heavily nitrogen-doped 3C-SiC (F-43m, doping concentration 3.0×10²¹ cm⁻³, 6.25% C-site substitution), periodically doped with neutral impurities, r2SCAN cell parameters from before doping, excluding SOC by DFT-r2SCAN (remark: the same calculation in HSE06 missed its lab check) → computed ΔEg (undoped host, same electron density, jellium background) -0.027 eV, optical effective mass for the same electron doping modelled by a uniform neutralising background instead of dopants 0.411 m_0, unscreened plasma frequency of the undoped host with the same number of electrons in a jellium background 3.18 eV
2-atom silver nucleus on the surface of monolayer WSe2, energetically preferred 3D or upright adsorption geometry by r²SCAN+rVV10 → r_min(Ag-Ag) within the cluster 2.54 Å, shortest interatomic distance to Se in the surface 2.64 Å, Q_Bader of the cluster 0.00 e, sum of the Hirshfeld spin moments of the cluster atoms 0.0 μB, cluster/support interaction energy with the isolated cluster kept at its adsorbed geometry (positive for attraction) 0.78 eV
hcp Ru(0001) / fluorite PtAl2(110) junction, bottom-up, matched 15:4 in-plane cells, ≤ 1.5% lattice strain, aligned close-packed directions by LAK + Landauer transport (remark: the same calculation in r2SCAN missed its lab check on sharp joins of pure metals; an idealized interface; a lower structure may exist) → ASR (area-specific resistance) 1.56 fΩ m², 1 − T̄ for electrons incident from the lower Ru (T̄ = mean transmission probability) 75.2 %, R̄ (incident from the upper PtAl2) 54.6 %, Landauer conductance per unit area 0.4157 ×10¹⁵ S/m²
gas-phase SiH3 elimination from Si3H8⁻ yielding Si2H5⁻ by ωB97M-V//ωB97X-D3(BJ) (remark: not checked against measurements; the ion is at best metastable) → dissociation energy D_0 1.21 eV
surface reaction SiF2CH3_ads → CH3_ads + SiF2_ads over Mo(110) by optB88-vdW//rev-vdW-DF2 (remark: not checked against measurements) → reaction energy for separately adsorbed reactants and products -0.02 eV
gaseous PdF3⁺, singlet, cation of: palladium trifluoride by ωB97X-D3(BJ) (remark: a ground state's spin is unsure) → charge on the Pd atom from Hirshfeld population analysis (HPA) 1.33 e, Hirshfeld partial charge on each fluorine atom -0.11 e
amorphous indium-gallium oxide (1:1 In:Ga), H atom (of a hydroxyl; nearest O at 0.980 and 1.89 Å; its O has In at 2.26 Å (which has 6 O), In at 2.28 Å (5 O), In at 2.33 Å (6 O)) at interstitial H (charge +1; as a hydroxyl; nearest metals In at 2.7 Å, In at 2.7 Å, Ga at 2.8 Å, In at 2.8 Å and In at 2.9 Å) by HSE06 on r²SCAN geometries (remark: such values missed their lab check, which had only other elements; a learned potential made the glass; includes a lasting rearrangement of the glass) → ²H quadrupolar coupling constant (C_Q) 0.252 MHz, quadrupolar asymmetry 0.04
Si22C22O33H66 model of organosilicate glass (SiCOH) with a methyl-to-silicon ratio of 1, reaction Si-CH3 + HCl → Si-Cl + CH4 of one molecule with one Si-CH3 bond, transition-state geometry for breaking one typical 1.84 Å bond joining the target Si (neighbors: 3 O, 1 C) to the leaving C (neighbors: 3 H, 1 Si, angles to this bond 111°, 111° and 111°) by r²SCAN+rVV10 (remark: the glass is a bond-switching model) → imaginary frequency ν‡ with the rest of the glass network frozen 239 cm^-1, internuclear distance r between the attacked silicon and the leaving carbon 2.23 Å, d(Si–Cl) between the attacked atom and the Cl from the molecule 2.78 Å, distance of the transferred hydrogen atom from the molecule's chlorine atom 1.89 Å, interatomic distance between the departing C and the migrating H 1.20 Å
aqueous reaction H2O2 + H10Si5 (SMILES [SiH2]1[SiH2][SiH2][SiH2][SiH2]1) → H2O + H10OSi5 (SMILES O1[SiH2][SiH2][SiH2][SiH2][SiH2]1), un-ionized molecules at 1 M in pure water, without explicit solvation by ωB97M-V/C-PCM//B3LYP-D4 (remark: checked against only a few measurements) → Gibbs free energy change for the reaction at 25 °C -489.5 kJ mol⁻¹
the gas-phase dissociation GaH(NMe3) → Ga(NMe3) + H by r²SCAN-D4//ωB97X-D3(BJ) (remark: not checked against measurements) → ΔE_diss(0 K) 2.82 eV
reaction Ti(CH3)2Cp2* → Ti(CH2)(CH3)Cp2* + H* on Al-terminated Al3Ti(110) by optB88-vdW//rev-vdW-DF2 (remark: the same calculation in rev-vdW-DF2 missed its lab check; it probably has a faster way to split) → activation barrier relative to the adsorbed reactant 1.17 eV, transition-state energy relative to the gas-phase reactant 0.42 eV
otherwise bare Si(001)-(2×1) strained +3.0% in plane, reaction Cl* + H* → HCl(g) (recombinative desorption) at the two atoms of one dimer (Si-Cl and Si-H), 2.51 nm² surface cell by HSE06-D3(BJ)//r²SCAN+rVV10 (remark: r2SCAN+rVV10 missed its lab check on barriers; a bare dimer is flat rather than buckled in some state; no saddle was found; on this stretched face a flat dimer may be lower) → activation barrier 2.92 eV
corundum (alumina), Ca-for-Al substitution (Ca_Al) by DD-RSH-CAM → dNN(Ca–O) at q = +1 2.08 Å, Ca dopant offset from the lattice site at q = +1 0.29 Å, dNN(Ca–O) at q = 0 2.08 Å, Ca dopant offset from the lattice site at q = 0 0.30 Å, dNN(Ca–O) at q = -1 2.07 Å, Ca dopant offset from the lattice site at q = -1 0.25 Å
diamond-cubic germanium in Fd-3m, no. 227, C in an interstitial position (C_i), experimental lattice constants, q = 0 by DFT-r2SCAN (remark: such values missed their lab check; the ground state's spin is unsure; one k-point can split like atoms by about 0.3 eV) → initial-state shift in Ge 2p core-electron binding energy (ΔCEBE) from its perfect-crystal value, for a single atom 1.8 Å from the defect center -0.05 eV, mean initial-state Ge 2p binding energy shift of 2 atoms at 1.9 Å from the defect centre, relative to the pristine crystal -0.19 eV, mean initial-state Ge 2p binding energy shift of 2 atoms at 3.2 Å from the defect centre, relative to the pristine crystal -0.19 eV, initial-state shift in Ge 2p core-electron binding energy (ΔCEBE) from its perfect-crystal value, for a single atom 3.4 Å from the defect center -0.12 eV, germanium 2p initial-state chemical shift in binding energy, referenced to the perfect lattice and averaged over the 2 atoms in the lower-valued of 2 distinct sets lying 3.6 Å from the centre of the defect -0.17 eV, initial-state Ge 2p core-level binding energy shift relative to the pristine crystal for an atom 3.6 Å from the defect center (higher value of 2 inequivalent site types at that distance) -0.07 eV
zinc-blende GaSb in F-43m, F on Sb's site, neutral, F relaxed off the site, like an interstitial beside a vacancy by PBEsol (partly with r²SCAN force constants) + T-matrix (remark: not checked against measurements; from a small supercell, whose images affect the defect strongly; the host's gap nearly or wholly closes in this functional; sensitive to a small gap between the defect's levels) → frequency of resonant phonon scattering 2.5 THz
originally bare (010) face of alpha-MoO3 after uptake of 0.8 HF molecules per square nanometer, 1.29 nm² surface cell by r²SCAN+rVV10 (remark: the slab may be too thin) → broken backbonds per supercell 0.0
isolated Ru atom adsorbed at the B-type ledge of Co(0001) (triangular microfacet geometry) by transition-state theory on RPBE (remark: the same calculation in r2SCAN+rVV10 missed its lab check on barriers) → per-path rate constant for adatom hopping on the terrace at 25 °C 4.8e+10 s⁻¹
one Fe atom on free-standing pristine monolayer 1T-HfSe2, at the transition state for passing through by r²SCAN+rVV10 → E_def of the sheet 2.29 eV
clean Ru(0001), reaction Ru(EtCp)(NC4H4) → Ru(EtCp)* + NC4H4* (Ru(EtCp)(NC4H4) = (ethylcyclopentadienyl)(pyrrolyl)ruthenium) at a full inhibitor layer of (dimethylamino)trimethylsilane (bound by SiMe3(NMe2) → SiC5H14N* + ½ H2; 1.9 per nm²), less one molecule per cell,, 1.57 nm² supercell by r²SCAN+rVV10 (remark: not checked against measurements; from a constrained structure, not a true saddle) → energy of the transition state with respect to the separated reactants -1.36 eV, activation energy from the adsorbed state 0.90 eV, shift of the transition-state energy by the inhibitor, inhibited less uninhibited surface, each at its best site 2.24 eV
monoclinic hafnium oxide in P2_1/c, no. 14, C–Ta complex (C_O–Ta_Hf), charge -2, at a 4-fold site of O, C1 symmetry, local vibrational mode: the only one by PBEsol at r²SCAN's lattice (remark: its lab check passed, but had no case like this; may lie within the host's longitudinal optical band) → harmonic vibrational frequency 821 cm^-1
the reaction Ni(acac)2* → Ni(CH3C(O)CC(CH3)O)(acac)* + H* on Al/Ni-terminated NiAl(110), acac: acetylacetonate by r²SCAN+rVV10//rev-vdW-DF2 (remark: the same calculation in rev-vdW-DF2 missed its lab check; a much lower path may exist) → activation barrier relative to the adsorbed reactant 2.19 eV, transition-state energy relative to the gas-phase reactant -0.15 eV
Ru/o-Hf0.5Zr0.5O2/Ru stack in short circuit ((111)-oriented Pca2_1 film, (0001)-oriented metal), 6 cation planes thick, ordered alloy, at +1% biaxial strain, hcp Ru strained to fit the film, abrupt single-domain model, polarization counted from cubic fluorite by r²SCAN+rVV10 (remark: not checked against measurements) → Ez in the film (+z along the out-of-plane polarization) 1.3 MV/cm
amorphous IrAl, melt-quenched by DFT-PBEsol (remark: a learned potential made the glass) → minimum Al–Al interatomic distance 2.50 Å, shortest Al–Ir distance 2.35 Å, minimum Ir–Ir interatomic distance 2.52 Å
the gas-phase reaction [ZrH4]2 → 2 ZrH4 by a collision-limit estimate on r²SCAN-D4//PBE0-D3(BJ) (remark: not checked against measurements) → log10 of the upper-bound first-order rate constant (s⁻¹) in the high-pressure limit at 200 °C -4.5, log10 of the upper-bound first-order rate constant (s⁻¹) in the high-pressure limit at 300 °C -0.9, log10 of the upper-bound first-order rate constant (s⁻¹) in the high-pressure limit at 400 °C 1.6